Computed values

1. KBaSeI (space group P4/mmm): PET-OMAD-S (machine-learned potential) modulus of rigidity (Hill average) 12.26 GPa, E_VRH 31.09 GPa, stiffness matrix element C11 48.71 GPa, stiffness matrix element C12 26.09 GPa, stiffness matrix element C13 3.29 GPa, stiffness matrix element C33 43.72 GPa
2. In₃Ga₃Sb₂AsP₃ (space group No. 8): PET-MAD-S 1.6 (machine-learned potential) modulus of rigidity (Hill average) 31.73 GPa, E_VRH 80.58 GPa, highest Γ-point phonon frequency of the simulation cell 333.8 cm⁻¹, formation energy referenced to the Cm phases of In₃Ga₃Sb₂P₄ and In₃Ga₃Sb₂As₄ 0.350 meV/atom, isotropic Poisson ratio (VRH) 0.270, Vickers hardness predicted by an empirical model 4.791 GPa
3. zinc indium gallium oxide (Zn₂InGa₃O₈) (space group No. 166): PBEsol modulus of rigidity (Hill average) 75.15 GPa, E_VRH 196.9 GPa, stiffness matrix element C11 281.8 GPa, stiffness matrix element C12 120.2 GPa, stiffness matrix element C13 108.8 GPa
4. NbRh₃Cd₂ intermetallic (space group No. 123): PBEsol modulus of rigidity (Hill average) 60.14 GPa, E_VRH 162.1 GPa, stiffness matrix element C11 236.2 GPa, stiffness matrix element C12 178.5 GPa, stiffness matrix element C13 142.8 GPa, stiffness matrix element C33 209.3 GPa
5. Ni₃CuSn₂ intermetallic (space group No. 191): SevenNet-l3i5 (machine-learned potential) modulus of rigidity (Hill average) 35.39 GPa, E_VRH 96.64 GPa, stiffness matrix element C11 154.4 GPa, stiffness matrix element C12 109.4 GPa, stiffness matrix element C13 80.90 GPa, stiffness matrix element C33 231.3 GPa
6. MgBiSbF₁₂ (space group No. 1): rVV10 modulus of rigidity (Hill average) 16.72 GPa, E_VRH 40.58 GPa, highest Γ-point phonon frequency of the simulation cell 637.4 cm⁻¹, formation energy referenced to the P1̄ phases of MgBi₂F₁₂ and MgSb₂F₁₂ 0.557 meV/atom, isotropic Poisson ratio (VRH) 0.213
7. KLiMg₂Bi₂ intermetallic (space group No. 99): PBEsol modulus of rigidity (Hill average) 7.93 GPa, E_VRH 20.74 GPa, stiffness matrix element C11 55.47 GPa, stiffness matrix element C12 1.72 GPa, stiffness matrix element C13 9.24 GPa
8. SrSc2ZrO6 (space group P-3m1): PET-OMAD-S (machine-learned potential) modulus of rigidity (Hill average) 52.31 GPa, E_VRH 140.1 GPa, stiffness matrix element C11 204.5 GPa, stiffness matrix element C12 103.3 GPa, stiffness matrix element C13 111.3 GPa, stiffness matrix element C33 248.6 GPa